DFT results

According to hybrid DFT (HSE06), F7Li3Ni2 (Cmc21) has a computed min. direct gap of 6.36 eV.

At the hybrid DFT (HSE06) level, Mn2Na3S6Sb (C2/m) shows a computed min. direct gap of 1.28 eV and a computed fundamental gap including spin–orbit effects of 1.19 eV.